Simulation summary

(101) face of α-cristobalite SiO₂ carrying 4.9 Si-CH₃ per nm², etch step (*O)3Si(CH3) + HF(g) → (*O)2SiF(CH3) + *OH (HF breaking the Si-O back bond), simulation box with 1.63 nm² in-plane area; RPBE//r2SCAN+rVV10 (remark: r2SCAN+rVV10 missed its lab check on barriers; a higher saddle may lie on the way; the saddle covers only a later part of the step); energy barrier from the adsorbed reactants to the transition state: 1.50 eV; transition state energy E_TS referenced to the free reactants: 1.42 eV